DFT results

r2SCAN+SOC predicts that a neutral sulfur vacancy (site 4 of 7) in monoclinic Mg3Pb5S7Se (Cm) (48-atom cell, μ_i = μ_i(pure element)) (remark: doubtful: it includes the strain energy of another functional's geometry) has a formation energy E_f of 3.3 eV.
r2SCAN predicts that a neutral Al-on-Au antisite in La2AuAl6Ge4 (R-3m) (52-atom cell, from the pure elements) (remark: doubtful) has a formation energy E_f of 2.6 eV.
r2SCAN predicts that a neutral silicon vacancy (8-fold site) in monoclinic ZrPtSi2 (zirconium platinum silicide) (P21/m) (32-atom cell, μ_i = μ_i(pure element)) has a formation energy E_f of 1.6 eV.
OFR2 gives a neutral Si vacancy (site 3 of 6) in Si8C7Ge (Pmm2) (64-atom cell, from the pure elements) (remark: doubtful: it includes the strain energy of another functional's geometry) a formation energy E_f of 5.5 eV.
r2SCAN gives a neutral nickel vacancy (site 2 of 4) in monoclinic Ir-Ni compound Ir3Ni7 (C2/m) (in the iridium-rich limit, using a cell of 30 atoms) a formation energy E_f of 1.7 eV.
SevenNet-0 (machine-learned potential) gives neutral oxygen at an interstitial site in tetragonal Mg-Sc-Zr compound MgScZr (P4/nmm) (24-atom cell, μ_i = μ_i(pure element)) a formation energy E_f of -4.3 eV.
HSE06 gives a neutral Pd vacancy (site 5 of 5) in VPd14Ga (P4/mmm) (32-atom cell, from the pure elements) (remark: doubtful: it includes the strain energy of another functional's geometry) a formation energy E_f of 1.0 eV.
PET-OMat-S (machine-learned potential) gives a neutral magnesium-on-aluminum antisite defect in orthorhombic MgY3Pd2CuAl2 (Amm2) (36-atom cell, μ_i = μ_i(pure element)) a formation energy E_f of 0.6 eV.
PBEsol gives a neutral nickel vacancy (site 2 of 3) in tetragonal Ca2MnNi4As3 (calcium manganese nickel arsenide) (P-4m2) (30-atom cell, μ_i = μ_i(pure element)) (remark: not the ground state) a formation energy E_f of 0.8 eV.
PET-OMat-S (machine-learned potential) predicts that a neutral selenium-on-bismuth antisite defect (site 1 of 2) in parkerite-type Ni3Bi2Se2 (28-atom cell, μ_i = μ_i(pure element)) has a formation energy E_f of 0.2 eV.
PBEsol predicts that a neutral Co vacancy in ZrNbCo4 (F-43m) (24-atom cell, from the pure elements) has a formation energy E_f of 2.3 eV.
PBEsol predicts that a neutral Rh vacancy (site 1 of 2) in Y4Rh3Au (P4/mmm) (32-atom cell, from the pure elements) has a formation energy E_f of 1.7 eV.